{"formula": "InGa3As3Sb", "sg": "Pm", "case": "neutral V_As (next to 3 Ga and 1 In), 32-atom cell, from the pure elements", "xc": "r2SCAN", "defect formation enthalpy ΔHf [eV]": 3.03}